Computed values

Compound, Space group, Method, Density of states within about 0.4 eV of the Fermi level [states/eV per atom]
LuScMn₄C₄ (lutetium scandium manganese carbide), "F222, no. 22", SOGGA11, 0.788